{"compound": "Si–C acid hydrolysis by H3O⁺(aq) in SiC or SiCO modeled as a Si(OH)3-CH2SiH3 cluster", "system": "4 more waters included explicitly, 1 mol dm⁻³ etchant, proceeds directly with no adduct", "method": "r2SCAN-D4/SMD//B3LYP-D4", "remark": "this method missed its lab check; probably too high, as the hydronium must stay beside the bond", "Gibbs free energy barrier at 25 °C (largest rise from the reactants or any preceding minimum) [kJ/mol]": 142.6, "log10 of the Eyring rate constant per bond (s⁻¹) at 25 °C and 1 M etchant": -12.2}
{"compound": "the aqueous cleavage of the Si-O bond of Si(CH2SiH3)(OH)2-OSiH3 (a cluster model of a low-k film or a silane's monolayer) by H3PO4", "system": "3 further explicit waters, etchant at 1 mol/L, an alternative to the lowest path found, associative path", "method": "r2SCAN-D4/SMD//B3LYP-D4", "remark": "this method missed its lab check", "Gibbs free energy barrier at 25 °C (largest rise from the reactants or any preceding minimum) [kJ/mol]": 73.2}